First-principles data

With LDA, we obtain for rhombohedral ScInO3 (No. 161) a C33 of 241.3 GPa, a C44 of 75.47 GPa, a VRH Poisson's ratio of 0.328, a longitudinal sound velocity vl (polycrystalline) of 7.032 km/s, a polycrystalline shear wave velocity of 3.556 km/s and an elastic-constant Debye temperature TD of 520.3 K.
Experimentally, bulk TeO2 (amorphous) has an optical gap of 3.37 eV. With PBEsol, we obtain for the (010) surface of γ-TeO2 (P212121) (7.7 Å film) a theoretical VBM–CBM gap of 2.97 eV.
Experiment gives ZnSe (F-43m) a shear modulus of 29.1 GPa. Experiment gives ZnSe (zincblende, F-43m) a Young's modulus of 67 GPa. With PBE+D3(BJ), we obtain for tetragonal zinc selenide (ZnSe) (No. 129) an arithmetic mean of the Voigt and Reuss shear moduli of 20.04 GPa, a VRH-averaged elastic modulus E of 48.79 GPa, a C11 of 87.64 GPa, a C12 of 16.66 GPa, a C13 of 19.47 GPa and a C33 of 23.57 GPa.
Calculations on the (100) surface plane of tetragonal InGa2Sb3 (No. 119) (6.6 Å slab) with PBEsol yield a surface energy of 0.54 J/m^2.
With PBEsol, we obtain for orthorhombic HfTiN (No. 65) a heat of formation of -1.40 eV/atom.
With PBEsol, we obtain for a neutral beryllium vacancy in wurtzite beryllium oxide (36-atom host supercell, Be-rich regime) an E_f of 8.85 eV.
With r2SCAN, we obtain for trigonal ordered WSe1.25Te0.75 (No. 156) (remark: doubtful: it includes the strain energy of another functional's geometry) a heat of formation of -0.38 eV/atom.
With EAM (force field), we obtain for the (001) surface plane of orthorhombic NiFe (No. 51) (4.3 Å slab) a surface energy of 1.57 J/m^2.